When Li5GdAg4 (C2/m, #12) is calculated with r²SCAN, the mean atomic volume is 18.0 Å³/atom.
We ran r²SCAN on Cs2TlBiI6 (Fm-3m) and found that its theoretical density is 4.64 g/cm3, its decomposition energy ΔEd (compound minus competing phases) is 27 meV/atom and its atomization energy per atom is 2.41 eV atom⁻¹.
When Zr3N3ICl3 (C2/m, #12) is calculated with r²SCAN+rVV10, the mean atomic volume is 22.3 Å³/atom.
We ran HSE06 on lanthanum chromite (Pnma, #62) and found that its electronic band gap at the HSE06 level is 4.40 eV. In experiments on it, the band gap is 3.21 eV (powder).
When YFe7Al5 (Imm2, #44) is calculated with PBE, the theoretical density is 5.65 g/cm3, the decomposition energy ΔEd (compound minus competing phases) is 15 meV/atom, the atomization energy per atom is 4.60 eV atom⁻¹ and the electronic density of states at the Fermi level N(EF) is 0.59 per eV per atom.
We ran r²SCAN+rVV10 on cesium dicyanamide (P1, #1) and found that its decomposition energy ΔEd (compound minus competing phases) is -6 meV/atom.
We ran PBEsol on CoRhZn2 (Fm-3m, #225) and found that its formation energy from the elements is -0.16 eV atom⁻¹.
When LaB3O6 (C2/c) is calculated with r²SCAN, the calculated minimum direct energy gap is 5.46 eV.
We ran r²SCAN on Tl2CoI4 (I-42m, #121) and found that its theoretical density is 5.88 g/cm3, its decomposition energy ΔEd (compound minus competing phases) is 19 meV/atom and its atomization energy per atom is 2.54 eV atom⁻¹.
We ran r²SCAN on Sr2MnZn2As2O2 (I4/mmm) and found that its mean atomic volume is 17.7 Å³/atom.
When Fe3Pt (I4/mmm, #139) is calculated with r²SCAN, the site magnetic moment (max.) is 3.13 μB, the magnetisation μ0M is 2.08 T, the abs(P(EF)) is 61 % and the ferromagnetic stabilization energy relative to the lowest competing magnetic order is 177 meV per magnetic atom. In the lab, Fe3Pt (Cu3Au (L1_2) type, ordered, Pm-3m) shows a saturation moment per atom of 2.2 μB (extrapolated to 0 K, magnetization). In the lab, Fe3Pt (ordered fcc, Pm-3m) shows an ordered moment of 2.7 μB (for Fe).
We ran r²SCAN on LiCuS (P6_3mc, #186) and found that its magnetic moment per atom is 0.00 μ_B/atom.
When CaZnGa (P63/mmc) is calculated with r²SCAN, the magnetic moment per atom is 0.00 μ_B/atom.
When lead hexafluorozirconate (Cmme, #67) is calculated with PBE, the formation energy from the elements is -3.24 eV atom⁻¹.
We ran PBE on Mo2Ni7Zn (C2/m, #12) and found that its relative excess of the density of states just below the Fermi level over that just above is -12 % and its min(DOS just below EF, DOS just above EF) is 0.67 per eV per atom.
We ran r²SCAN on YMgCoH6 (F-43m, #216) and found that its magnetic moment per atom is 0.00 μ_B/atom.